Calculations on CaSnTa$_{2}$O$_{7}$ (Imma) with LDA yield an electron effective mass m* of 0.81 m0.

With PBE+D3(BJ), we obtain for a sheet of 3R-MoSSe (R3m) (3 layers) (remark: doubtful) an electron effective mass m* of 0.56 m0.

With PBEsol, we obtain for K4I3Cl (Im-3m) an electron effective mass m* of 0.31 m0.

With PBEsol, we obtain for Li$_{2}$NbBiO$_{6}$ (R$\bar{3}$) an electron effective mass m* of 0.70 m0.